Computed values

Q: What does LDA give for the (110) surface of AgCdIn [Fmmm] (7.0 Å film)?
A: The theoretical band gap is 0.00 eV.